According to BLYP, the (11-20) surface of GeSi6C [R3m] (9.2 Å film) has a workfunction of 4.46 eV.
According to r²SCAN, a hexagonal SrLaIn(101̄0) slab [P6₃/mmc, #194] (thickness t = 9.7 Å) has a calculated energy band gap of 0.00 eV.
According to vdW-DF2, monoclinic La₂Sn₅ [P2/m, #10] has an average DOS within approximately ±0.4 eV of the Fermi level of 0.513 states/eV per atom.
At the r2SCAN+SOC level, Zr substituting for Nb in NbVGe2Sb2 [P4mm] (1 in 4) shows a substitution energy E_sub of -0.68 eV.
At the HSE level, the (100) surface of BaGaAlTe4 [P4/nbm] (12.6 Å film) shows an ionization potential (IP) of 5.92 eV.
At the HSE level, a triclinic Pb₂AuI₇(100) slab [P1̄, #2] (thickness t = 8.6 Å) shows an ionization potential (IP) of 6.57 eV.
According to HSE, monoclinic Li₂Ga₂SeS₃ [C2, #5] has a volumetric mass density of 3.283 g/cc, a mean nearest-neighbor separation of 2.335 angstrom, a lattice parameter along the a axis of 11.82 angstrom, a unit cell dimension b of 5.606 angstrom, a lattice constant c of 5.673 angstrom and a cell angle beta (conventional cell) of 117.9 °.
At the HSE level, the (110) surface of AuO [I41/a] (7.2 Å film) shows a calculated lowest direct bandgap of 0.353 eV.
At the HISS level, a (001) thin film of Fe₃Co₄ (film thickness ~10 Å, {100}-oriented with respect to the parent cubic axes, Ni in place of the outermost Co) (remark: doubtful: the cells may be in different spin or electronic states, so their differences needn't come from the stated change) shows a magnetic moment of 2.27 Bohr magnetons per atom.
At the PET-OMat-S+D3(BJ) (machine-learned potential) level, monoclinic HfZrCl₈ [P2, #3] shows a G_VRH of 6.03 GPa, a Young's modulus E in the Hill approximation of 15.37 GPa, a frequency of the highest optical mode at Γ in the computed cell of 392.3 cm⁻¹, a ΔH_mix relative to ZrCl₄ (P2/c) and HfCl₄ (P2/c) of -0.387 meV atom⁻¹ and a Poisson's ratio (Hill) of 0.274.
According to r2SCAN+rVV10, neutral antisite hafnium on the titanium sublattice in trigonal HfZr₂TiN₄ [P3m1, #156] (supercell of 32 atoms) has an average DOS within approximately ±0.4 eV of the Fermi level of 0.270 states/eV per atom.
At the HSE level, the neutral tellurium vacancy (site 2 of 2) in rhombohedral Y₈CGe₃Te₄ [R3̄m, #166] (32-atom host supercell, chemical potentials taken from the elemental phases) (remark: doubtful: it includes the strain energy of another functional's geometry) shows a defect formation enthalpy ΔHf of 3.84 eV.
According to GGA-PBEsol, Sc4S [R-3m] has a calculated energy band gap of 0.00 eV.
At the HISS+SOC level, a trigonal MgBeZnTe₃(112̄0) slab [P3m1, #156] (thickness t = 10.6 Å) (remark: doubtful: it includes the strain energy of another functional's geometry) shows a surface formation energy of 0.29 J m-2.
At the r2SCAN+SOC level, a scandium dopant on a zirconium site (15-fold site) in orthorhombic Zr₃AlN [Cmcm, #63] (on 1 of 18 sublattice sites) shows an average DOS within approximately ±0.4 eV of the Fermi level of 0.563 states/eV per atom.
At the r²SCAN level, the (001) surface of ZrCd [P4/nmm] (8.9 Å film) shows a workfunction of 3.93 eV.
According to HSE, a tetragonal Ta₅WRu₄(110) slab [P4/mmm, #123] (thickness t = 4.5 Å) has a calculated energy band gap of 0.00 eV.
At the r²SCAN level, a neutral Pt-on-Ge antisite in CaCuPtGe2 [I-4m2] (25-atom cell) shows a mean radial displacement of the defect's first coordination shell (positive outward) of 0.176 angstrom and a largest displacement magnitude among host-lattice atoms of 0.325 angstrom.
At the r2SCAN+D3(BJ) level, a 2D form of monoclinic HfPtSe₂Te₂ [Cm, #8] (thickness of 3 layers) shows an energy of cleavage of 0.39 J m-2.
At the PET-OMat-S (machine-learned potential) level, cubic PdAgZnIn [F4̄3m, #216] shows a V/N of 17.2 Å³/atom.
At the HSE level, a rhombohedral sodium hydrosulfide(112̄0) slab [R3m, #160] (thickness t = 15.5 Å) shows a calculated energy band gap of 4.22 eV.
According to HSE, Sb substituting for Sn (next to 2 Ge and 2 Sn) in Sn2GeSi [I212121] (1 in 16) has a calculated occupied-unoccupied gap of 0.000 eV.
According to DD-RSH-CAM, neutral antisite hafnium on the platinum sublattice in trigonal HfTiPtS₆ [P3m1, #156] (supercell of 36 atoms) has a calculated widest band gap in the vicinity of the Fermi level of 1.158 eV and a calculated occupied-unoccupied gap of 1.158 eV.
At the HSE level, an arsenic dopant on a phosphorus site (site 5 of 5) in monoclinic Ba₂P₇Br [P2₁/m, #11] (on 1 of 28 sublattice sites) shows a substitution energy E_sub of 0.19 eV.
At the GGA-PBEsol level, a nickel dopant on an iron site in B2 iron monosilicide (on 1 of 16 sublattice sites) (remark: doubtful: the average over energy may be far from the value at the Fermi level itself, and can even change the other way) shows an average DOS within approximately ±0.4 eV of the Fermi level of 0.463 states/eV per atom.
At the LDA level, monoclinic Bi₂Sb₄SeTe₈ [C2/m, #12] (remark: doubtful: it includes the strain energy of another functional's geometry) shows a ΔEf of -0.17 eV atom⁻¹.
At the MS-PBEl level, a neutral hafnium self-interstitial in rhombohedral Hf₂CSn [R3̄m, #166] (28-atom host supercell, chemical potentials taken from the elemental phases) (remark: doubtful: it includes the strain energy of another functional's geometry) shows a defect formation enthalpy ΔHf of 4.41 eV.
According to BEEF-vdW, trigonal Cd₆STe₅ [P3m1, #156] has a calculated widest band gap in the vicinity of the Fermi level of 0.433 eV and a calculated occupied-unoccupied gap of 0.433 eV.
At the rVV10 level, monoclinic CrPS₃Te [C2/m, #12] shows a G_VRH of 16.14 GPa, a Young's modulus E in the Hill approximation of 40.78 GPa, a largest local spin magnetic moment μ_spin of 2.729 Bohr magnetons and a Poisson's ratio (Hill) of 0.264.
At the LDA level, a neutral Zr vacancy in a sheet of ZrF4 (40-atom cell) (remark: doubtful: the moment doesn't fit the electron count, so bands are partly filled on this k-mesh) shows a cell spin magnetic moment of 2.928 Bohr magnetons and a largest local spin magnetic moment μ_spin of 0.388 Bohr magnetons.
According to HSE, a tetragonal GdPt₂Si₂(100) slab [P4/nmm, #129] (thickness t = 6.3 Å) (remark: doubtful: it includes the strain energy of another functional's geometry) has a surface formation energy of 1.52 J m-2.
At the HSE level, Ca substituting for Mg in MgSc2In [Fm-3m] (1 in 8) shows a substitution energy E_sub of 1.17 eV.